Calculated properties

monoclinic hafnia in P2₁/c, No. 14, Mo at an interstitial site (Moᵢ), μ_tot(q = +1) = 1 μB, μ_tot(q = 0) = 0 μB by HSE06 (remark: the spin is unsure; the host also self-traps holes; such energies were too low in their lab check) → Eem^vert (h⁺ capture, initial q = 0) 3.57 eV, vertical optical ionization energy, hole to the valence band, initial charge state +1 5.21 eV